DFT results

(10-10)-oriented PdSn surface [P6_3/mmc, hexagonal], 10.6 Å thick film by N12 (remark: doubtful: it includes the strain energy of another functional's geometry) => surface energy per unit area 0.9 J/m^2
(010)-oriented CaMg2Rh surface [Pnma, orthorhombic], 7.8 Å thick film by HISS (remark: doubtful: it includes the strain energy of another functional's geometry) => surface energy per unit area 0.8 J/m^2
SrRhZnIn [R3m], (11-20) surface, 6.6 Å film by DFT (r2SCAN) => surface energy per unit area 0.9 J/m^2
CrFe3Sb4 [P-3m1], (10-10) surface, 3.4 Å film by MACE-MPA-0 (machine-learned potential) => surface energy per unit area 0.9 J/m^2
(010)-oriented MgY2Te4 surface [C2/m, monoclinic], 8.5 Å thick film by PET-OMat-S (machine-learned potential) => surface energy per unit area 0.4 J/m^2
(11-20)-oriented Co2AuCu3Sn6 surface [P312, trigonal], 7.0 Å thick film by AM05 (remark: doubtful: it includes the strain energy of another functional's geometry) => surface energy per unit area 1.1 J/m^2
InAlSe2 [R3m], (11-20) surface, 9.3 Å film by DFT (PBEsol) => surface energy per unit area 0.4 J/m^2
CdZn4O5 [I-4], (100) surface, 3.7 Å film by MACE-MPA-0 (machine-learned potential) => surface energy per unit area 1.6 J/m^2
(10-10)-oriented Hf2VN3 surface [P-3m1, trigonal], 10.8 Å thick film by r2SCAN+SOC (remark: doubtful: it includes the strain energy of another functional's geometry) => surface energy per unit area 2.5 J/m^2
In2Ga2P3As [P3m1], (11-20) surface, 4.0 Å film by HISS (remark: doubtful: it includes the strain energy of another functional's geometry) => surface energy per unit area 0.5 J/m^2
(110)-oriented NbWO4 surface [I4_1md, tetragonal], 9.8 Å thick film by DFT (PBEsol) => surface energy per unit area 1.3 J/m^2
TiNbMnRu [F-43m], (110) surface, 6.5 Å film by r2SCAN+rVV10 (remark: doubtful) => surface energy per unit area 2.7 J/m^2
(110)-oriented GaSn2Sb surface [I-42d, tetragonal], 11.2 Å thick film by DFT (PBEsol) => surface energy per unit area 0.6 J/m^2
(10-10)-oriented Nb3V3Pt2 surface [R32, rhombohedral], 4.0 Å thick film by DFT (r2SCAN) => surface energy per unit area 2.6 J/m^2
(010)-oriented NbWMo4 surface [Cmm2, orthorhombic], 4.5 Å thick film by HSE12s+SOC (remark: doubtful: it includes the strain energy of another functional's geometry) => surface energy per unit area 3.1 J/m^2
(001)-oriented Zr2O surface [P4_2/mnm, tetragonal], 4.9 Å thick film by HSE12s (remark: doubtful: it includes the strain energy of another functional's geometry) => surface energy per unit area 1.8 J/m^2